Simulation summary

## ZrWC2, (11-20)-cut slab, approximately 9 Å thick, indexed in the ordered unit cell, with V on the outermost W sites
r2SCAN results
work function: 3.4 eV

## HfPdSi (#62), (0 0 1) face, 7.6 Å thin film
HSE03 results
remark: doubtful: the step to a band edge, which was taken from another method's bands, may not hold here
work function: 4.0 eV

## Ti (Fm-3m), (110) surface, 5.7 Å film
PBE results
work function: 3.4 eV
measured: Ti (P63/mmc): work function = 4.09 eV (thermionic emission)

## ZrBeSi (P63/mmc), (11-20) surface, 3.7 Å film
HSE06 results
work function: 4.2 eV

## VMoN2 (#164), (10-10) face, 4.8 Å thin film
r2SCAN results
work function: 4.6 eV

## AgAl3 (#187), (11-20) face, 10.1 Å thin film
LDA results
work function: 4.1 eV

## Fe2PtNi (#47), (1 1 0) face, 6.3 Å thin film
PBEsol results
work function: 5.1 eV

## yttrium nickel borocarbide (YNi2B2C) (#139), (1 0 0) face, 7.1 Å thin film
PBE results
work function: 4.1 eV

## TiNbO4 (#119), (1 0 0) face, 7.8 Å thin film
BLYP results
work function: 3.4 eV

## zirconium mononitride (ZrN) (#194), (10-10) face, 13.8 Å thin film
rev-vdW-DF2 results
work function: 3.5 eV
measured: ZrN (Fm-3m): work function = 3.9 eV

## Ag, (111) film, about 10 Å thick
PBEsol results
work function: 4.5 eV

## delta′-Ti2N (I41/amd), (110) surface, 7.3 Å film
PBE results
work function: 3.1 eV

## ZrCuInBi (P4/nmm), (100) surface, 8.4 Å film
PBE results
work function: 3.9 eV

## niobium diselenide (NbSe2), As_{Se} defect in a sheet, with 12.5% arsenic
PBE results
remark: doubtful
work function: 5.4 eV

## SrCu2N2 (#10), (1 1 0) face, 12.5 Å thin film
PBEsol results
work function: 3.0 eV

## Co3Si (#194), (0001) face, 3.9 Å thin film
optB88-vdW results
work function: 5.1 eV

## rocksalt yttrium mononitride, (1 1 0) face, 8.7 Å thin film
PBEsol results
work function: 2.7 eV

## Cr3TaCN3 (#156), (11-20) face, 5.5 Å thin film
PBEsol results
remark: doubtful
work function: 4.2 eV

## VSnS4 (#10), atomically thin sheet, thickness 1 layer
LDA results
work function: 6.1 eV

## TiMoN2 (#164), (10-10) face, 12.3 Å thin film
PBEsol results
work function: 3.9 eV

## hexagonal close-packed strontium, (10-10) face, 3.6 Å thin film
optB86b-vdW results
work function: 2.6 eV
measured: Sr (Fm-3m): work function = 2.74 eV (approximate, photoelectric threshold)

## TiWSi4 (F222), (110) surface, 6.1 Å film
PBE results
work function: 4.3 eV

## HfZrTaSe6, I_{Se} defect (next to 2 Ta and 1 Zr) in a sheet, 1 in every 18 substituted
PBEsol results
remark: doubtful
work function: 4.9 eV

## HfNbCN (#160), (11-20) face, 9.6 Å thin film
PBE results
work function: 3.3 eV

## fluorite-type cobalt disilicide, (1 1 1) face, 15.5 Å thin film
PBE results
work function: 5.1 eV
measured: CoSi2 (Fm-3m): work function = 4.4 eV

## GeIn2Te4, neutral In-on-Ge antisite in a sheet, 28-atom cell
PBEsol results
work function: 5.1 eV

## Li3Ga2 (#166), (0001) face, 4.6 Å thin film
r2SCAN results
work function: 2.8 eV

## LiRuGa2 (#225), (1 1 0) face, 8.6 Å thin film
r2SCAN results
work function: 4.3 eV

## ordered Ga0.5In0.5N (#166), (10-10) face, 4.5 Å thin film
PBE results
work function: 5.0 eV

## ScHfCu2 (#123), (1 1 0) face, 11.3 Å thin film
PBE results
work function: 3.7 eV

## Nb2AsP (Imm2), (010) surface, 6.9 Å film
PBEsol results
work function: 4.7 eV

## InGaNSb (#160), (11-20) face, 5.8 Å thin film
PBEsol results
remark: doubtful
work function: 4.7 eV